## gaseous InCl2Br, name: bromodichloroindium
ωB97X-D3(BJ) results
zero-point energy: 0.083 eV